Computed values

Compound, System, Functional, Closest bonding distance of adsorbate O to surface Zr [angstrom], Closest bonding distance of adsorbate Ti to surface O [angstrom], Largest-magnitude change in Ti-O bond length on adsorption (signed) [angstrom], Largest-magnitude change in C-O bond length on adsorption (signed) [angstrom]
Ti(OMe)4 adsorbed on bare monoclinic ZrO2(-111), "molecular adsorption, coverage 0.75 nm⁻²", r2SCAN+rVV10, 2.25, 1.92, 0.132, 0.019